{"formula": "amorphous SiO2 with 4.1 OH per nm²", "case": "reaction Ru(tmm)(CO)3 → Ru(tmm)(CO)2* + CO (Ru(tmm)(CO)3 = tricarbonyl(trimethylenemethane)ruthenium) at a full inhibitor layer of methanesulfonic acid (bound by MeSO3H + OH* → CH3SO3* + H2O; 3.4 per nm²), less one molecule per cell,, 1.45 nm² cell, gas at 10 Pa", "xc": "transition-state theory on HSE06-D3(BJ)//r2SCAN+rVV10", "remark": "not checked against measurements; one patch of a glass that a learned potential made; the slab has a lower form; with estimated vibrations", "Arrhenius activation energy referenced to the adsorbed state at 250 °C [eV]": 1.88, "log10 of the forward rate constant from the adsorbed state (s⁻¹) at 250 °C": -6.2, "log10 of the reactive uptake coefficient at 250 °C": -16.4}